Compound; Symmetry; Case; Method; Remark; A_dip(¹⁸¹Ta) (A∥ = A_iso + 2A_dip) [MHz]
β-silicon nitride; P6_3/m, #176; interstitial tantalum (Ta_i), charge +3, spin 1, about S6 symmetry, nucleus: Ta with 6 N at 2.34 Å, part of the defect and with the most spin; r2SCAN on HSE06 geometries; "transition-metal guests' couplings missed their lab check; the orbital term is left out, and may be large; the isotropic part lacks core polarization; in a test radical the isotropic part was over 25% off the all-electron value"; 0.37
4H-SiC; P63mc; interstitial Ta, 4H polytype, charge 0, spin 1/2, about C3v symmetry, nucleus: Ta with 6 C at 2.19 to 2.36 Å and 6 Si at 2.25 to 2.48 Å, part of the defect and with the most spin; r2SCAN on HSE06 geometries; "transition-metal guests' couplings missed their lab check; the orbital term is left out, and may be large; the isotropic part lacks core polarization; in a test radical the isotropic part was over 25% off the all-electron value"; 26.0